[r2SCAN+rVV10] an O vacancy near the interface of SiO2 on Si0.5Ge0.5(001) strained to Si, 0.9 Å into the Si0.5Ge0.5 from interface 1, total charge 0, reaction: Si-Si + H2O → Si-OH + H-Si (remark: one path at one site in one model; the bonds that change differ from those named; not checked against measurements): relative energy of the transition state (zero: separated neutral site and H2O gas molecule) = 0.00 eV, energy of the reaction-path end point relative to the neutral site and H2O at infinite separation = -1.49 eV